We ran DFT-HSE06 on a Si dangling bond (backed by three Si) with added OH near the interface of nitrided SiO2 on Si(001) (1.4 Å into the Si from interface 1) (remark: one site in one model; shallow levels aren't counted; a lower structure may be missing) and found that its thermodynamically stable charge state across the entire band gap of Si is 0.00 e.